Calculated properties

| formula | case | method | remark | result |
|---|---|---|---|---|
| the aqueous oxidation of the Si-Ge bond of SiH2(GeH3)-GeH3 (a cluster model of SiGe) by HO2⁻ | 3 further explicit waters, etchant at 1 mol/L, multistep oxidation | ωB97M-V/SMD//B3LYP-D4 | this method missed its lab check; ωB97M-V's barriers for Ge and SiGe are far above those from measured etch rates | Gibbs free energy barrier at 25 °C (largest rise from the reactants or any preceding minimum) 57.0 kJ/mol; decadic logarithm of the Eyring–Polanyi rate per bond in s⁻¹ at 25 °C with etchant at 1 mol dm⁻³ 2.8; log_10 of the second-order transition-state theory rate constant per bond in M⁻¹ s⁻¹ (25 °C, dilute limit) 2.8 |
| rupture of the Si–N linkage upon H₂PO₄⁻ attack on SiF₃–N(SiH₃)₂ (a molecular model of silicon nitride) in aqueous media | 3 further explicit waters, etchant at 1 mol/L, associative path | LC-ωPBE-D3(BJ)/SMD//B3LYP-D4 | this method missed its lab check; another path, with a much lower barrier, may be taken instead; ωB97M-V's Si-N barriers are far below those from measured etch rates | Gibbs free energy barrier at 25 °C (largest rise from the reactants or any preceding minimum) 35.3 kJ/mol; decadic logarithm of the Eyring–Polanyi rate per bond in s⁻¹ at 25 °C with etchant at 1 mol dm⁻³ 6.6 |